DFT results

crystal & symmetry & case & method & kinetic energy of the struck atom (at 6.63 fs) [eV] & kinetic energy of the struck atom (at 8.52 fs) [eV] & kinetic energy of the struck atom (at 12.66 fs) [eV] & kinetic energy of the struck atom (at 17.6 fs) [eV] & kinetic energy of the struck atom (at 25.84 fs) [eV] & kinetic energy of the struck atom (at 38.61 fs) [eV] \\
\hline
cubic gallium monophosphide & F$\bar{4}$3m, no. 216 & recoiling Ga atom, PKA bonded to 4 P, 144-atom supercell, T = 0 K, recoil about 3° off [111] and 3° from the direction to a bonded neighbor, impact parameter 0.1 Å with the P atom 2.4 Å ahead, single trajectory at a PKA energy of 14.3 eV & r2SCAN molecular dynamics & 12.80 & 11.58 & 7.68 & 3.36 & 1.04 & 0.53 \\